[HSE06 hybrid DFT] GaN, N vacancy paired with Sc incorporated on the Ga sublattice, q = +2, S = 1/2, approximate Cs symmetry: integrated spin density summed over all Ga sites = 0.48 electrons, integrated spin density summed over all N sites = 0.31 electrons, integrated spin density summed over all Sc sites = 0.20 electrons
[r²SCAN+rVV10] hydrogenated amorphous silicon, with 10% H (modelled as H12Si108), reaction Si-Si + HBr → Si-Br + H-Si of one molecule with one Si-Si bond, at one 2.43 Å bond picked for a low transition state, with the attacked Si bonded to 4 Si, and the leaving Si to 4 Si at angles of 94°, 104° and 126° to the bond, at the transition state (remark: a learned potential made the glass): magnitude of the imaginary frequency with all other glass atoms fixed = 635 1/cm, r(Si_attacked···Si_leaving) = 2.67 Å, internuclear distance r between the attacked silicon and the bromine of the attacking molecule = 3.14 Å, d(Br_molecule–H_transferred) = 1.92 Å, Si(leaving)–H(transferred) distance = 1.85 Å
[DD-PBE0 on HSE06 geometries] C in Fd-3m, Co on C's site, charge -2, spin 3/2, about Td symmetry, nucleus: C with 4 C at 1.54 Å, 4.62 Å from the atom with the most spin, mean of 4 alike: ¹³C Fermi contact term a = 1.45 MHz, dipolar ¹³C hyperfine coupling constant T (A∥ = a_iso + 2T) = 0.15 MHz, spin density integrated over the atom's Voronoi cell = 0.001 electrons
[HSE06 on r²SCAN+rVV10 geometries] polar Pca2₁ Hf0.5Zr0.5O2 containing Sr on 6.25% of cation sites together with compensating O-site vacancies on 3.12% of O sites, (001)-oriented film at 0% epitaxial strain, biaxial, one Hf15Zr15Sr2O62 special quasirandom structure, uniform switching through the t-phase (remark: not checked against measurements; the tetragonal structure is distorted; the reversed state isn't stable): energy barrier to the tetragonal phase = 26.2 meV per formula unit
[PBEsol on HSE06 geometries] cubic Y2O3 in #206, yttrium–oxygen divacancy, charge -2, spin 1/2, on the Y site with 6 O at a mean 2.28 Å, about C1 symmetry, nucleus: O with 4 Y at 2.25 to 2.30 Å, 6.26 Å from the atom with the most spin: ¹⁷O Fermi contact term = -11.1 MHz, axial component of the ¹⁷O hyperfine tensor, (A∥ − A_iso)/2 = -1.61 MHz, eQV_zz/h at the ¹⁷O nucleus = -0.76 MHz, spin density integrated over the atom's Voronoi cell = 0.012 electrons
[optB88-vdW//rev-vdW-DF2] SiH2I2* ⟶ SiHI2* + H* on a 8.9 nm⁻² Cl-precovered, Si-terminated IrSi(011) surface (b < a < c), cell cross-section 1.57 nm^2 (remark: not checked against measurements; it may split as it lands): ΔE_rxn (species adsorbed separately) = -0.74 eV
[BEEF-vdW on rev-vdW-DF2 geometries] bare CoSi2(111), ending in a Si-Co-Si trilayer, ordered monolayer of the phosphonic acid C4H11O3P (R-PO(OH)2 → RPO3H* + ½ H2, R = butyl) (remark: not checked against measurements; a small difference, which magnifies errors; at one density or more, a packing that reacted further is lower, so the layer may not last; at one density or more, a proton has passed between the heads, so the equation gives their average form; at one density or more, includes a rearrangement of the surface): ΔE_rxn per additional molecule for a coverage change from 3.28 to 4.10 nm⁻² (exothermic if negative) = -2.1 eV
[PBEsol ΔSCF on HSE06 geometries] HfO2/SiO2 on Si0.5Ge0.5(001) pseudomorphically strained to Si, O atom (bonded to 2 Si at 1.61 to 1.63 Å with an angle of 147°; 2.6 Å into the amorphous SiO2 from the Si0.5Ge0.5/SiO2 interface at the channel's lower face) in a stack (remark: atoms' shifts narrowly missed their lab check; one small model of the interface; the alloy is an ordered stand-in): O 1s binding energy minus its mean inside the amorphous SiO2 on the top side of the channel = -0.08 eV, O 1s initial-state shift with respect to the average binding energy in the interior of the amorphous SiO2 on top of the channel = 0.01 eV, screening term in ΔE_B(O 1s), with zero at the interior mean of the a-SiO2 film on the top surface of the channel = -0.09 eV
[PBE0-D3(BJ)//ωB97X-D3(BJ)] gas-phase ion-pair formation e⁻ + InH(NMe2) → InH⁻ + NMe2⁺ (rearranged) + e⁻ (remark: not checked against measurements): E_th (thermochemical, 0 K) = 6.56 eV
[LAK on r²SCAN geometries] a-In–Ga–Zn–O with cation ratio In:Ga:Zn = 2:3:1, O atom (bonded to 2 In and 2 Ga; to 2 In, 1 Ga and 1 Zn without the defect; 2.57 Å from the defect) at interstitial H (charge -1; as H on metal; nearest metals In at 1.8 Å, Zn at 1.9 Å, Ga at 2.3 Å, In at 2.6 Å and In at 3.5 Å) (remark: such values missed their lab check; a learned potential made the glass; usually not the lowest form at this charge; includes a lasting rearrangement of the glass): oxygen-17 quadrupolar coupling C_Q = -2.29 MHz
[r²SCAN+rVV10] clean (0001) face of hexagonal-phase La2O3, reaction La* + 3 HCl(g) + 2 pyridine(g) → La vacancy holding 3 H + LaCl3(py)2(g) (py = pyridine) at a top La atom (originally bonded to 6 O), 1.20 nm^2 surface supercell (remark: not checked against measurements): net reaction energy per atom removed = -3.47 eV
[RPBE] normal Si-O bond in the near-interface region of SiO2 on the polar faces of 4H-SiC (interface model 3), 0.2 Å into the amorphous SiO2 from interface 1, the Si face, (0001), of 4H-SiC against SiO2, total charge 0, reaction: Si-O + NH3 → Si-NH2 + H-O (remark: one path at one site in one model; the bonds that change differ from those named; not checked against measurements): IS energy referenced to the separated reactants, neutral site and gas-phase NH3 = 0.33 eV, apparent activation energy relative to the separated neutral site and gas-phase NH3 = 2.19 eV, energy of the final state with respect to the neutral site plus free NH3 = 1.07 eV